DFT-HSE06 gives the Ta interstitial in monoclinic HfO2 (space group P21/c, No. 14) (charge 0, spin 1/2, about C1 symmetry, nucleus: Hf with 7 O at 2.03 to 2.26 Å, 5.19 Å from the atom with the most spin) (remark: hardly checked against measurements for such a metal; the orbital term is left out, and may be large; the isotropic part lacks core polarization) an isotropic ¹⁷⁷Hf hyperfine coupling a of 11.0 MHz and an axial ¹⁷⁷Hf hyperfine coupling b (A∥ = a + 2b) of 0.47 MHz. r²SCAN on HSE06 geometries predicts that a Zr vacancy defect in monoclinic HfZrO4 (space group Pc, No. 7) (polar orthorhombic phase, Hf and Zr in alternate (001) planes, charge -1, spin 1/2, about C1 symmetry, nucleus: Hf with 7 O at 2.05 to 2.32 Å, 4.18 Å from the atom with the most spin) (remark: the state is in doubt; the isotropic part lacks core polarization) has an isotropic ¹⁷⁷Hf hyperfine coupling a of 1.49 MHz and an axial ¹⁷⁷Hf hyperfine coupling b (A∥ = a + 2b) of 0.26 MHz. r²SCAN on HSE06 geometries gives N on O's site next to interstitial H in HfSiO4 (space group I41/amd) (charge +1, spin 1/2, about C1 symmetry, nucleus: Hf with 7 O at 2.04 to 2.30 Å, 1 N at 2.23 Å and 1 H at 2.55 Å, 2.23 Å from the atom with the most spin) (remark: this charge is never the stable one; the isotropic part lacks core polarization) an isotropic ¹⁷⁷Hf hyperfine coupling a of -16.4 MHz and an axial ¹⁷⁷Hf hyperfine coupling b (A∥ = a + 2b) of -0.31 MHz.